Computed values

| Crystal | Symmetry | Functional | Result |
|---|---|---|---|
| Ba3CaSn2O8 | P-3m1 | GGA-PBEsol | effective mass of electrons 0.40 mₑ |
| Cu6InGe | P4/mmm | r²SCAN+rVV10 | electronic DOS in a window of about ±0.2 eV centered on the Fermi energy 0.281 states/eV per atom |
| LaRuGa3 | I4mm | GGA-PBEsol | V/N 19.4 Å^3/atom |
| MgPbZn4Te6 | P3m1 | GGA-PBEsol | heat of formation -0.39 eV atom⁻¹ |